Calculated properties

DFT (PBEsol) gives a P substitutional on Se (next to 3 Cr and 1 In) in InCr<sub>4</sub>CoSe<sub>8</sub> [#119] (1 of 16 replaced) a length of lattice vector a of 7.344 Å, a c lattice constant of 10.40 Å, a ⟨d⟩ from the doped site to its 4 NNs of 2.399 Å and a ΔV/V (per-atom volumes) of -1.395 %.
r2SCAN meta-GGA gives a Ni substitutional on Pt in LaPtAuGa<sub>2</sub> [#67] (1 of 6 replaced) a DOS near E<sub>F</sub> (about ±0.4 eV) of 0.555 states/eV per atom.